Computed values

According to r²SCAN, Gd₂Ba₃O₅Br₂ in I4/mmm has an electron mass (in the ab plane) of 0.56 m_e and an electron mass (along c) of 2.0 m_e.